When the reaction PHC(CH3)3* → PH* + H* + CH2C(CH3)2(g) (β-hydride elimination; the group's β H atom goes to a surface Si atom that is three or more bonds from its site) at the two atoms of one dimer (Si-PHC(CH3)3 and Si-H) on clean Si(001)-(2×1) apart from the reaction site (cell cross-section 2.36 nm² parallel to the surface) is calculated with r2SCAN+rVV10 (remark: not checked against measurements; the surface rearranged as it relaxed), the activation energy Ea is 1.75 eV and the reverse activation barrier measured from the adsorbed final state is 1.39 eV.

When the reaction O-H* + SiCl4 → O-SiCl3* + HCl (first ligand exchange) on amorphous SiO2 with 4.1 OH/nm² (cell cross-section 1.45 nm² parallel to the surface) is calculated with HSE06-D3(BJ)//r2SCAN+rVV10 (remark: r2SCAN+rVV10 missed its lab check on barriers; one patch of a glass that a learned potential made), the activation barrier relative to the adsorbed state is 1.28 eV, the ΔETS with reactants at infinite separation as reference is 0.51 eV, the reverse activation barrier measured from the adsorbed final state is 1.22 eV and the overall kinetic barrier for reaction and desorption (largest cumulative climb between any state and a later one) is 1.28 eV.